Task: estimate the HISS result for F_O in a-InGaZnO$_4$ (cooling rate 3 K/ps) (at an O site originally bonded to Zn at 1.99 Å, In at 2.03 Å, In at 2.05 Å) (remark: a learned potential made the glass; not checked against measurements; one site in one model).
Answer: Fermi level, counted upwards from the conduction band minimum, at which the ion takes two electrons and parts into a neutral O vacancy and a distant ion (charge +1) 0.01 eV

Q: What does DFT (r2SCAN) give for F on O's site in amorphous In-Ga-Zn oxide (In:Ga:Zn = 1:4:1) (at an O site originally bonded to Ga at 1.83 Å, Ga at 1.87 Å, Ga at 1.97 Å) (remark: a learned potential made the glass; not checked against measurements; one site in one model)?
A: The Fermi level, counted upwards from the conduction band minimum, at which the ion takes two electrons and parts into a neutral O vacancy and a distant ion (charge +1) is 0.62 eV.

Task: estimate the DFT (r2SCAN) result for the Cl dopant at the O site of amorphous In-Ga-O with cation ratio In:Ga = 1:2 (at an O site originally bonded to Ga at 1.82 Å, In at 2.10 Å, In at 2.21 Å) (remark: a learned potential made the glass; not checked against measurements; one site in one model).
Answer: Fermi level, counted upwards from the conduction band minimum, at which the ion takes two electrons and parts into a neutral O vacancy and a distant ion (charge +1) 0.92 eV

Q: What does DFT (r2SCAN) give for one Cl atom replacing one O atom in amorphous In-Ga-Zn oxide (In:Ga:Zn atomic ratio 1:2:1) (at an O site originally bonded to Zn at 1.99 Å, In at 2.16 Å, Ga at 2.18 Å, In at 2.23 Å) (remark: a learned potential made the glass; not checked against measurements; one site in one model; may include the glass's own relaxation)?
A: The Fermi level, counted upwards from the conduction band minimum, at which the ion takes two electrons and parts into a neutral O vacancy and a distant ion (charge +1) is 0.11 eV.

Q: What does HSE06 (relaxed in HSE06) give for Cl on O's site in amorphous In-Ga-Zn oxide (In:Ga:Zn = 1:3:6) (mean over sites) (remark: a learned potential made the glass; not checked against measurements; some of the neutral vacancies are shallow in r2SCAN, and may ionise in a larger cell)?
A: The Fermi level, counted upwards from the conduction band minimum, at which the ion takes two electrons and parts into a neutral O vacancy and a distant ion (charge +1) is 0.26 eV.

Task: estimate the hybrid DFT (HSE06) result for Cl on O's site in amorphous Ga-Zn oxide (Ga:Zn = 2:1) (at an O site originally bonded to Ga at 1.84 Å, Ga at 1.88 Å, Zn at 1.96 Å) (remark: a learned potential made the glass; not checked against measurements; one site in one model).
Answer: Fermi level, counted upwards from the conduction band minimum, at which the ion takes two electrons and parts into a neutral O vacancy and a distant ion (charge +1) 0.06 eV

Task: estimate the DFT (r2SCAN) result for F on O's site in amorphous In-Zn oxide (In:Zn = 1:3) (at an O site originally bonded to In at 2.08 Å, In at 2.11 Å, Zn at 2.15 Å, In at 2.35 Å) (remark: a learned potential made the glass; not checked against measurements; one site in one model).
Answer: Fermi level, counted upwards from the conduction band minimum, at which the ion takes two electrons and parts into a neutral O vacancy and a distant ion (charge +1) 0.75 eV